OH-terminated amorphous HfO2 (6.7 OH nm⁻²), reaction C4H12NSi* + H2O → C4H13NOSi + H* at a full inhibitor layer of bis(dimethylamino)dimethylsilane (bound by SiMe2(NMe2)2 + H* → SiC4H12N* + C2H7N; 1.7 per nm²), A = 1.19 nm² per cell; optB88-vdW//r2SCAN+rVV10 (remark: r2SCAN+rVV10 missed its lab check on layers' densities and losses; one patch of a glass that a learned potential made; the saddle covers only part of the step); activation barrier (from the adsorbed state): 1.48 eV; transition-state energy (relative to the separated reactants): 0.85 eV
OH-terminated amorphous SiO2 (4.1 OH nm⁻²), reaction Si(OH)(OtBu)3 → C12H27O4Si* + H* (by O-H scission, opening one of the surface's Si-O bonds; Si(OH)(OtBu)3 = tris(tert-butoxy)(hydroxy)silane), A = 1.45 nm² per cell; r2SCAN+rVV10 (remark: this method missed its lab check on barriers; one patch of a glass that a learned potential made; the slab has a lower form); activation barrier (from the adsorbed state): 1.27 eV; transition-state energy (relative to the separated reactants): -0.26 eV
otherwise H-covered Si(110), reaction SiH2CH3* → SiH* + CH4(g) (elimination from an adsorbed fragment; the group's CH3 leaves with one of its own H atoms) at two bonded surface atoms (Si-SiH2CH3 and Si-H), 1.25 nm² cell; ωB97M-V//r2SCAN+rVV10 with a CCSD(T) cluster correction (remark: not checked against measurements); activation barrier (from the start of the path): 2.92 eV; reverse barrier (from the adsorbed products): 1.03 eV
α-AlF3(01-12) with one extra AlF3 formula unit, ligand transfer F* + HCOOH → HCOO* + HF, which hands HCOO to the added Al atom (originally bonded to 5 F), surface area of 1.92 nm² per cell; HSE06-D3(BJ)//r2SCAN+rVV10 (remark: r2SCAN+rVV10 missed its lab check on barriers; a higher saddle may lie on the way; a lower path may exist; the barrier may be largely the molecule's release from another site); activation barrier (from the adsorbed state): 2.12 eV; transition-state energy (relative to the separated reactants): 0.12 eV; reverse barrier (from the adsorbed products): 1.01 eV
W(110) (clean surface), reaction Ta(NtBu)(NMe2)3 → C10H26N4Ta* + H* (by C-H scission; Ta(NtBu)(NMe2)3 = (tert-butylimido)tris(dimethylamido)tantalum), A = 1.13 nm² per cell; r2SCAN+rVV10 (remark: this method missed its lab check on barriers); activation barrier (from the adsorbed state): 0.57 eV; transition-state energy (relative to the separated reactants): -4.03 eV
chlorinated rutile TiO2(110) (2.6 terminal Cl/nm², 2.6 bridging Cl/nm²), etch step *TiCl2 + HCl(g) → *TiCl2-Cl + H (on 1 O) (HCl splitting its H-Cl bond), site with one Ti having initial d(Ti–O) = 1.83, 1.84, 1.96, 2.01 Å and d(Ti–Cl) = 2.47, 2.50 Å, cell area 1.15 nm²; RPBE//r2SCAN+rVV10 (remark: not checked against measurements; a higher saddle may lie on the way; includes the strain of a crowded layer; sensitive to the slab's thickness; the saddle covers only a later part of the step); activation barrier (from the adsorbed state): 1.23 eV; transition-state energy (relative to the separated reactants): 1.40 eV; overall barrier (largest rise from any state to a later one): 1.40 eV
non-crystalline MgSiO3, reaction Si-O + H2O → Si-OH + H-O of one molecule with one Si-O bond, for one 1.61 Å bond taken as typical, with O (coordinated to 1 Si and 3 Mg, at 82°, 99° and 113° to the bond) displaced from the attacked Si (4-fold coordinated by O); rev-vdW-DF2 on r2SCAN+rVV10 geometries (remark: barely checked against measurements; a learned potential made the glass; other bonds change too; probably about 0.2 eV too low, to judge by coupled cluster on molecules; the search is unsure in glasses with a metal; includes the molecule's move from another atom, where it may react more easily; the attacked bond doesn't fully break); activation barrier (from the molecule's lowest state beside the bond): 1.21 eV
β-Si3N4(0001) with 6.0 OH and 6.0 NH per nm², reaction Ru(cymene)(chd) → Ru(cymene)* + chd (Ru(cymene)(chd) = (1,3-cyclohexadiene)(p-cymene)ruthenium), 1.50 nm² cell; rev-vdW-DF2//r2SCAN+rVV10 (remark: r2SCAN+rVV10 missed its lab check on barriers; a lower path may exist; from a constrained structure, not a true saddle; the slab has a lower form); activation barrier (from the adsorbed state): 3.33 eV; transition-state energy (relative to the separated reactants): 2.62 eV
a-SiN:H with 20 at.% H (Si44N62H26 model), reaction Si-N + H2S → Si-SH + H-N of one molecule with one Si-N bond, at one 1.79 Å bond picked for a low transition state, for a low product and as typical, with the attacked Si bonded to 1 H and 3 N, and the leaving N to 1 H and 2 Si at angles of 109° and 136° to the bond; r2SCAN on r2SCAN+rVV10 geometries (remark: barely checked against measurements; the glass is a bond-switching model; probably about 0.2 eV too low, to judge by coupled cluster on molecules); activation barrier (from the molecule's lowest state beside the bond): 0.18 eV
stepped Si(001)-(2×1) with rebonded SB steps, H-terminated except at the reaction site, reaction GeH4(g) → GeH3* + H* (dissociative adsorption) at two neighbouring rebonded atoms at a step's foot (bare Ge and bare Ge), A = 4.73 nm² per surface cell; RPBE//r2SCAN+rVV10 (remark: r2SCAN+rVV10 missed its lab check on barriers); activation barrier (from the adsorbed state): 0.13 eV; transition-state energy (relative to the separated reactants): 0.07 eV; reverse barrier: 1.66 eV
Cu2O(100) with 5.6 bridging OH/nm² (model of native copper oxide), reaction C2H5O* + H2 → EtOH + H* at a full inhibitor layer of ethanol (bound by EtOH + OH* → C2H5O* + H2O; 5.6 per nm²), A = 1.43 nm² per cell; r2SCAN+rVV10 (remark: this method missed its lab check on layers' densities and losses); activation barrier (from the adsorbed state): 1.10 eV; transition-state energy (relative to the separated reactants): 1.06 eV; reaction energy (from the separated reactants to the separated products): 0.32 eV
Mo(110) with 3.6 Br per nm² on its terrace, etch step *MoBr3 + *Br → MoBr4(g) (the Mo is an adatom, and takes Br from the terrace), 1.12 nm² cell; r2SCAN+rVV10 (remark: not checked against measurements); activation barrier (from an intermediate): 0.32 eV; reverse barrier (from an intermediate): 0.41 eV
Ru(0001) (clean surface), reaction Ru(acac)2(CO)2 → C12H13O6Ru* + H* (by C-H scission; Ru(acac)2(CO)2 = bis(acetylacetonato)dicarbonylruthenium), A = 1.57 nm² per cell; RPBE//r2SCAN+rVV10 (remark: r2SCAN+rVV10 missed its lab check on barriers; the adsorbed molecule has a nearly broken bond); activation barrier (from the adsorbed state): 0.59 eV
amorphous Al2O3 with 7.2 OH per nm², reaction O-H* + Mo(PhEt)2 → O-Mo(PhEt)(PhEt·H)* (Mo(PhEt)2 = bis(ethylbenzene)molybdenum) at a full inhibitor layer of ethanol (bound by EtOH + OH* → C2H5O* + H2O; 5.4 per nm²), 1.11 nm² cell; HSE06-D3(BJ)//r2SCAN+rVV10 (remark: not checked against measurements; a spectator ligand has slipped on or left its metal; crowded by its periodic images; from a constrained structure, not a true saddle; one patch of a glass that a learned potential made; the slab has a lower form); activation barrier (from the adsorbed state): 3.65 eV
H-saturated 4H-SiC(0001) with single-bilayer steps, reaction H(g) + H* → H2(g) (abstraction by a radical) at a surface C atom at a step's edge, A = 2.62 nm² per surface cell; ωB97M-V//r2SCAN+rVV10 (remark: r2SCAN+rVV10 missed its lab check on barriers); activation barrier (from the adsorbed state): 0.38 eV; transition-state energy (relative to the separated reactants): 0.42 eV; reverse barrier (from the adsorbed products): 0.52 eV; overall barrier (largest rise from any state to a later one, desorption included): 0.42 eV
clean Al-adatom AlN(0001)-(2×2) surface, reaction GeH4(g) → GeH3* + H* (dissociative adsorption; GeH3 goes to the Al rest atom and H to the Al adatom) at an adatom and the nearest rest atom (bare Al and bare Al), A = 1.00 nm² per surface cell; RPBE//r2SCAN+rVV10 (remark: r2SCAN+rVV10 missed its lab check on barriers; one fragment hasn't reached its own site); activation barrier (from the adsorbed state): 0.18 eV; transition-state energy (relative to the separated reactants): 0.24 eV; overall barrier (largest rise from any state to a later one): 0.24 eV